slab model of the antipolar orthorhombic Pbca HfO2 (001) surface (free-standing, 6 cation layers), 10.0 × 5.2 × 5.0 Å cell setting, -1.5% equibiaxial strain, adsorbate-free | r2SCAN+rVV10 (remark: not checked against measurements) | mean cation Bader charge in cation layer 1 (counted from the surface, mean of both faces): 2.58 e | mean cation Bader charge in cation layer 2 (counted from the surface, mean of both faces): 2.64 e | mean cation Bader charge in cation layer 3 (counted from the surface, mean of both faces): 2.65 e